GaInZnTe4 [I-4] was studied in DFT-r2SCAN (remark: doubtful), where its mean electronic relative permittivity equals 8.876 and its long-wavelength refractive index (mean over directions) equals 2.979.
Within DFT-HSE06, C4Nb7Mo [P3m1] is found to have a volume of 13.7 Å³ per atom.